## cubic mercury cadmium sulfide (HgCd3S4) (P-43m)
r2SCAN+rVV10 results
E_form: -0.64 eV per atom